compound & case & theory & remark & result \\
\hline
gaseous Mo(C6H6)(CO) & name: (benzene)(carbonyl)molybdenum & binary-encounter-Bethe (BEB) theory on Hartree-Fock orbitals with an ωB97M-V threshold & not checked against measurements; Hartree-Fock's electronic state may differ from DFT's & peak electron-impact TICS 22.6 Å²; electron kinetic energy at the ionisation cross-section peak (E$_{peak}$) 72 eV \\
gaseous SiMeEt & name: ethyl(methyl)silicon & binary-encounter-Bethe (BEB) theory on Hartree-Fock orbitals with an ωB97M-V threshold & not checked against measurements & peak electron-impact TICS 12.4 Å²; electron kinetic energy at the ionisation cross-section peak (E$_{peak}$) 66 eV \\
gaseous Ga(SiCl3)Cl2 & name: dichloro(trichlorosilyl)gallium & binary-encounter-Bethe (BEB) theory on Hartree-Fock orbitals with an ωB97M-V threshold & not checked against measurements & peak electron-impact TICS 19.5 Å²; electron kinetic energy at the ionisation cross-section peak (E$_{peak}$) 72 eV \\
gaseous SiCl2BrI & name: bromodichloroiodosilane & binary-encounter-Bethe (BEB) theory on Hartree-Fock orbitals with an ωB97M-V threshold & not checked against measurements & peak electron-impact TICS 17.2 Å²; electron kinetic energy at the ionisation cross-section peak (E$_{peak}$) 64 eV \\
gaseous In(OMe)3 & name: trimethoxoindium & binary-encounter-Bethe (BEB) theory on Hartree-Fock orbitals with an ωB97M-V threshold & not checked against measurements & peak electron-impact TICS 17.4 Å²; electron kinetic energy at the ionisation cross-section peak (E$_{peak}$) 86 eV \\
gaseous CH2FCF2 & name: 1,1,2-trifluoroethyl radical & binary-encounter-Bethe (BEB) theory on Hartree-Fock orbitals with an ωB97M-V threshold & - & peak electron-impact TICS 6.54 Å² \\
gaseous FeI2(CO) & name: carbonyldiiodoiron & binary-encounter-Bethe (BEB) theory on Hartree-Fock orbitals with an ωB97M-V threshold & not checked against measurements; its ionization threshold is unsure; Hartree-Fock's electronic state may differ from DFT's & peak electron-impact TICS 15.7 Å²; electron kinetic energy at the ionisation cross-section peak (E$_{peak}$) 60 eV \\
gaseous SnMeCl3 & name: trichloro(methyl)tin & binary-encounter-Bethe (BEB) theory on Hartree-Fock orbitals with an ωB97M-V threshold & not checked against measurements & peak electron-impact TICS 15.0 Å²; electron kinetic energy at the ionisation cross-section peak (E$_{peak}$) 70 eV \\